Calculated properties

Cu3Ag2Ta (P4mm), P = 4 GPa by r2SCAN meta-GGA → relative volume change -2.550 %
Ga2SiS (I-42d) by DFT (PBEsol) → atomic volume 21.3 A^3/atom
AlB3SbAs3 (Pm) by B1WC → computed VBM–CBM gap 1.31 eV
RhPt2Zn (Cmmm), -1.5% biaxial strain in the (001) plane by HSEsol → DOS near E_F (about ±0.2 eV) 0.548 states/eV per atom, ⟨v_F⟩ 6.420 10⁵ m/s, mean biaxial stress (tension positive) -6.420 GPa
Hg3BeS4 (I-42m) by rVV10 → computed VBM–CBM gap 0.24 eV
Cu2YLaO4 (P-6m2), (2,2) superlattice by r2SCAN meta-GGA → atomic volume 16.7 A^3/atom
InSCl (P3m1) by HSE06+D3 → crystal density 3.520 g/cm³, mean distance to the closest neighbouring atom 2.376 Å, unit-cell parameter a 3.936 Å, lattice parameter c 6.409 Å, mean distance between the indium site and the 4 closest atoms 2.452 Å
InLaF6 (R-3) by DFT (PBEsol) (remark: doubtful) → atomic volume 21.1 A^3/atom
Ag3Pt4Zn (I4/mmm) by r2SCAN meta-GGA → crystal density 15.48 g/cm³, mean distance to the closest neighbouring atom 2.767 Å, unit-cell parameter a 3.974 Å, lattice parameter c 15.89 Å, mean distance between the silver site and the 12 closest atoms 2.822 Å
zinc-blende CdSe, -2.4% [111] uniaxial strain by r2SCAN meta-GGA → E_strained − E_unstrained 3.224 meV per atom, uniaxial stress σ (positive in tension) -1.370 GPa
AlInAsSb (Pmm2), P = 2 GPa by GLLB-SC → computed lowest direct band-gap energy E_dir 0.782 eV
AgCo2Zr2 (Immm), -0.75% biaxial strain parallel to (001) by HSE06 hybrid DFT (remark: doubtful: it relaxed to a cell whose proportions differ from the given one's by over 8%) → total magnetic moment per atom 0.26 μB/atom
Sc3K3Se2STe3 (Cm) by r2SCAN meta-GGA → mean bond length at the Se site for 3-fold coordination 2.780 Å, mean bond length at the S site for 3-fold coordination 2.655 Å
Tl4SSe (C2/m) by rVV10 → frequency of the lowest Γ-point optical mode (negative values denote imaginary frequencies) 15.82 cm⁻¹
Al4Pd2YBa (Amm2) by r2SCAN meta-GGA → heat of formation -0.65 eV atom⁻¹
ZrHf3C2N2 (P4mm), lattice fixed to that of Hf3TiC2N2 by HSE12s → DOS near E_F (about ±0.2 eV) 0.157 states/eV per atom
CoCrN2 (P63mc) by r2SCAN meta-GGA → DOS near E_F (about ±0.2 eV) 0.573 states/eV per atom
cubic FeCaO3 by DFT (PBEsol) → atomic volume 10.3 A^3/atom
TiHfSe2Te2 (Pm) by rVV10 → bulk modulus K 32 GPa
B2NP (I-42d) by PET-OMAD-S (machine-learned potential) → frequency of the lowest Γ-point optical mode (negative values denote imaginary frequencies) 384.9 cm⁻¹, average κ_L at 300 K 201.5 W/(m·K), in-plane (⊥ c) lattice thermal conductivity at 300 K 213.9 W/(m·K), lattice thermal conductivity parallel to c (300 K) 176.8 W/(m·K), average κ_L at 300 K (isotopically pure) 215.9 W/(m·K)
Ir4ScSr (F-43m), lattice fixed to that of SrYIr4 by DFT (PBEsol) → mean distance to the closest neighbouring atom 2.822 Å, mean distance between the scandium site and the 16 closest atoms 3.169 Å
LiNi2P2 (I4/mmm), +4.5% biaxial strain in the (001) plane by optB88-vdW → DOS near E_F (about ±0.2 eV) 0.533 states/eV per atom, E_strained − E_unstrained 26.76 meV per atom, mean biaxial stress (tension positive) 6.805 GPa
SnGe3Si8 (P3m1) by r2SCAN meta-GGA → atomic volume 21.8 A^3/atom
Zn3MgO4 (Cmmm), -1.6% [100] uniaxial strain by DFT (PBEsol) → E_strained − E_unstrained 1.734 meV per atom, uniaxial stress σ (positive in tension) -3.490 GPa